An I atom (in HIOSb; bonded to Sb; accepting an H bond from O) of the adsorbed product of the step O-SbI2* + H2O → O-SbI(OH)* + HI (earlier: SbI3 binds at O-H and loses I as HI) on hydroxylated α-cristobalite SiO2(101) (single silanols, 4.9 OH/nm²) (coverage 0.61 × 10¹⁴ cm⁻²) was studied in HSE06 ΔSCF on r2SCAN+rVV10 geometries (remark: its lab check passed, but had no case like this; the product may have lower forms; less sure, as electrons probably drifted into a level that the hole pulls down), where its core-level I 3d5/2 binding energy (from the vacuum level of the adsorbate-free surface, calibrated to one measured line) equals 626.12 eV.
Within PBEsol ΔSCF on r2SCAN+rVV10 geometries, an I atom (bonded to Hf, and to Hf of the surface; I-Hf 2.95 Å, I-surface Hf 3.03 Å) of intact adsorbed HfI4 on bare monoclinic HfO2(-111) (coverage 0.76 per nm²) (remark: its lab check passed, but had no case like this) is found to have a core-level I 3d5/2 binding energy (from the vacuum level of the adsorbate-free surface, calibrated to one measured line) of 624.58 eV.